| formula | symmetry | method | theoretical onset above band gap [eV] | onset of direct absorption at 10 per μm [eV] | direct absorption at 589 nm [per μm] | efficiency of an ideal solar cell 0.5 μm thick by direct absorption [%] |
|---|---|---|---|---|---|---|
| monoclinic Ti2Ca2O5Se2 | #12 | r²SCAN shifted to the HSE06 gap | 1.34 | 3.72 | 0.73 | 6.1 |